Computed values

Compound  Case  Theory  Remark  Result
GaN(0001)–HfO2 interface structure  N atom (bonded to 4 Ga at 1.91 to 2.00 Å; 2.0 Å from the defect's centre; 1.5 Å into the GaN from the interface at the Ga face (0001) of GaN) at a Ga dangling bond (backed by three N) (charge 0; spin moment 1 μB; 0.7 Å into the GaN from the interface at the Ga face (0001) of GaN) in a stack  PBEsol ΔSCF on HSE06 geometries  atoms' shifts narrowly missed their lab check; one small model of the interface  N 1s ΔBE (initial-state part, ref. mean BE inside GaN without the defect) 0.07 eV; final-state shift ΔE_fin(N 1s) relative to the defect-free GaN interior mean -0.10 eV
pristine TiN(100)  N atom (bonded to 2 C and Sn; N-C 1.44 Å, N-Sn 2.02 Å) of intact adsorbed Sn(NMe2)4, coverage = 0.86/nm2  r2SCAN ΔSCF on r2SCAN+rVV10 geometries  its lab check passed, but had no case like this; at best metastable, as a reacted form is lower  N 1s CLS in the initial-state approximation, relative to the substrate peak 0.74 eV
SiO2 on Si3N4  N atom (bonded to 3 Si at 1.70 to 1.76 Å; 2.9 Å from the defect's centre; 6.2 Å into the amorphous Si3N4 from the other interface) at an N vacancy (charge 0; spin moment 1 μB; 6.2 Å into the amorphous Si3N4 from the interface) in a stack  PBEsol ΔSCF on HSE06 geometries  atoms' shifts narrowly missed their lab check; one small model of the interface  N 1s initial-state shift with respect to the average binding energy in the interior of the amorphous Si3N4 without the defect -0.13 eV; core-hole screening part of the nitrogen 1s XPS peak shift from the mean position inside the defect-free amorphous Si3N4 layer 0.03 eV